PBEsol predicts that NbTaHfSi3 (I4mm) has a calculated energy band gap of 0.0 eV. HSE06 predicts that AlScIn2N4 (I-4) has a calculated energy band gap of 2.8 eV. PBE predicts that ScY2LaO6 (P3m1) has a calculated energy band gap of 3.5 eV. PBE predicts that a 2D slab of Ta4SeTe (uniaxial strain ε_yy = +0.75%, y in-plane and ⊥ shortest lattice vector) has a calculated energy band gap of 0.0 eV. LDA gives Sn2Si3Ge5 (Imm2) (uniaxial [010] strain of -1.5%) a calculated energy band gap of 0.3 eV. Measurements on unstrained HfO2 (phase not stated) find a band gap of 5.8 eV. PBE0@PBE predicts that HfO2 (Pca21) (+2% biaxial strain in the (001) plane) has a calculated energy band gap of 7.0 eV. PW91 gives BiCuRhLi (F-43m) a calculated energy band gap of 0.0 eV. PBE+D3(BJ) gives In2O2ClBr (Pmm2) (+0.75% shear strain between [100] and [001]) a calculated energy band gap of 2.1 eV.